DFT results

formula & symmetry & case & functional & silver acceptor ionization energy [eV] & min(E$_{T}$ − E$_{V}$, E$_{C}$ − E$_{T}$) for the deepest defect level [eV] \\
\hline
wurtzite ZnS & No. 186 & substitutional Ag on the Zn site (Ag$_\text{Zn}$) & r2SCAN, against HSE06's band edges & 0.94 & 0.94 \\